Simulation summary

## a-HfO<sub>2</sub> (6.7 OH/nm²), O atom (in ClMoO2; bonded to Mo) of the adsorbed product of the step O-H* + MoO2Cl2 → O-MoO2Cl* + HCl, adsorbed at an areal density of 0.84/nm²
HSE06 ΔSCF on r²SCAN+rVV10 geometries results
remark: its lab check passed, but had no case like this; one small patch, and a learned potential made the glass; the product may have lower forms
O 1s core ionization energy (relative to the vacuum level of the surface with no adsorbate, calibrated using one experimental peak): 535.44 eV
O 1s core-level shift with respect to the substrate line: 1.09 eV

## α-cristobalite SiO2(101) with 4.9 single silanols per nm², surface O atom (bonded to Si, and to Al of the adsorbate; 0.3 Å below the adsorbate-free surface's top heavy atom) beside the adsorbed product of the step O-AlMe(OiPr)* + H → O-Al(OiPr)(CH2)* + H2 (earlier: AlMe2(OiPr) monomer binds at O-H and loses Me as CH4), coverage 0.61 per nm²
r²SCAN ΔSCF on r²SCAN+rVV10 geometries results
remark: its lab check passed, but had no case like this; the product may have lower forms
O 1s core ionization energy (relative to the vacuum level of the surface with no adsorbate, calibrated using one experimental peak): 536.78 eV
O 1s core-level shift with respect to the substrate line: -1.19 eV
initial-state component of the O 1s binding energy shift with respect to the substrate line: -1.10 eV
core-hole screening contribution to the O 1s BE shift relative to the substrate signal: -0.09 eV

## bare alpha-Al<sub>2</sub>O<sub>3</sub> (0001), O atom (in C2H3O2; bonded to C; accepting an H bond from O) of reacted acetic acid (split into C2H3O2 (on Al) and H (on O)), adsorbed at an areal density of 0.73/nm²
r²SCAN ΔSCF on r²SCAN+rVV10 geometries results
remark: other products may be lower
O 1s core ionization energy (relative to the vacuum level of the surface with no adsorbate, calibrated using one experimental peak): 537.10 eV
O 1s core-level shift with respect to the substrate line: 1.76 eV
initial-state component of the O 1s binding energy shift with respect to the substrate line: 1.11 eV
core-hole screening contribution to the O 1s BE shift relative to the substrate signal: 0.65 eV

## bare, unpassivated amorphous InGaZnO<sub>4</sub>, surface O atom (bonded to 2 Ga, and to Ti of the adsorbate; 0.2 Å below the adsorbate-free surface's top heavy atom) beside intact adsorbed Ti(NMe2)4, adsorbed at an areal density of 0.86/nm²
PBEsol ΔSCF on r²SCAN+rVV10 geometries results
remark: its lab check passed, but had no case like this; one small patch, and a learned potential made the glass; at best metastable, as a reacted form is lower
O 1s core ionization energy (relative to the vacuum level of the surface with no adsorbate, calibrated using one experimental peak): 536.00 eV
O 1s core-level shift with respect to the substrate line: -0.09 eV